DFT results

At the r2SCAN level, Sc4SbAsSe2 in P2/m shows an As 4s PDOS per atom integrated over occupied states of 1.6, an occupied As 4s band center relative to the Fermi level of -11.64 eV, an As 4p PDOS per atom integrated over occupied states of 4.1, an occupied As 4p band center relative to the Fermi level of -3.45 eV, a Se 4p PDOS per atom integrated over occupied states of 4.8 and an occupied Se 4p band center relative to the Fermi level of -4.93 eV.
At the r2SCAN level, tetragonal CoLa₂NPd in P4/mmm, #123 shows a G-modulus of 39.6 GPa, a Young's modulus of 105 GPa, a Poisson's ratio of 0.33, a D_calc of 7.66 g/cm^3, an inverse volume compressibility of 101 GPa and a universal elastic anisotropy index of 1.6.